Calculated properties

We ran HSE06 on MgCoTeO₆ in P3̄1c, trigonal and found that its optical dielectric constant is 4.79, its index of refraction is 2.19, its double refraction is 0.482, its below-gap reflectance is 0.139 and its αel is 12.6 Å³ per formula unit.

We ran HSE06 on perovskite CuSeO₃ in Pnma, orthorhombic and found that its optical dielectric constant is 4.26, its index of refraction is 2.06, its double refraction is 0.168, its below-gap reflectance is 0.120 and its αel is 7.32 Å³ per formula unit.

When BiScTeO₆ in P3̄1c, trigonal is calculated with r2SCAN, the optical dielectric constant is 4.72, the vibrational part of the static dielectric constant is 24.0, the index of refraction is 2.17, the double refraction is 0.053, the below-gap reflectance is 0.137 and the αel is 16.1 Å³ per formula unit.

When Ba₄RhSbO₈ in Cmmm, orthorhombic is calculated with HSE06, the optical dielectric constant is 4.29, the index of refraction is 2.07, the double refraction is 0.034, the below-gap reflectance is 0.122 and the αel is 27.6 Å³ per formula unit.

We ran HSE06 on Sr₃Ta₆Si₄O₂₆ in P6̄2m, hexagonal and found that its optical dielectric constant is 3.56, its index of refraction is 1.89, its double refraction is 0.138, its below-gap reflectance is 0.094 and its αel is 58.0 Å³ per formula unit.

When ZnMnWO₆ in P4₂nm, tetragonal is calculated with HSE06, the optical dielectric constant is 6.43, the index of refraction is 2.54, the double refraction is 0.100, the below-gap reflectance is 0.189 and the αel is 14.4 Å³ per formula unit.

We ran r2SCAN on CsNa₂Cl₃·2H₂O in C2/c, monoclinic and found that its optical dielectric constant is 2.39, its vibrational part of the static dielectric constant is 3.48, its index of refraction is 1.55, its double refraction is 0.031, its below-gap reflectance is 0.046 and its αel is 15.8 Å³ per formula unit.

When Ca₂Fe(PO₄)₂·4H₂O in P1̄, triclinic is calculated with r²SCAN+U and HSE06, the optical dielectric constant is 2.61, the vibrational part of the static dielectric constant is 4.24, the index of refraction is 1.62, the double refraction is 0.041, the below-gap reflectance is 0.056 and the αel is 19.5 Å³ per formula unit. In the lab, Ca2Fe(PO4)2·4H2O (P-1) shows a refractive index of 1.613 (anapaite, at 589 nm, single listed index).

We ran HSE06 on monticellite (CaMgSiO₄) and found that its optical dielectric constant is 2.67, its index of refraction is 1.63, its double refraction is 0.004, its below-gap reflectance is 0.058 and its αel is 7.26 Å³ per formula unit. Experiment gives it a refractive index of 1.649 (monticellite (olivine type), at 589 nm) and a size of the birefringence of 0.017 (monticellite, at 589 nm).

When perovskite SrHfS₃ is calculated with r2SCAN, the optical dielectric constant is 6.39, the vibrational part of the static dielectric constant is 14.4, the index of refraction is 2.53, the double refraction is 0.238, the below-gap reflectance is 0.188 and the αel is 17.5 Å³ per formula unit.

We ran HSE06 on Zn₂MnTaO₆ in P1, triclinic and found that its optical dielectric constant is 4.82, its index of refraction is 2.19, its double refraction is 0.153, its below-gap reflectance is 0.140 and its αel is 14.4 Å³ per formula unit.

When Na₂OsO₄ in P6̄2m, hexagonal is calculated with HSE06, the optical dielectric constant is 3.94, the index of refraction is 1.98, the double refraction is 0.466, the below-gap reflectance is 0.109 and the αel is 9.71 Å³ per formula unit.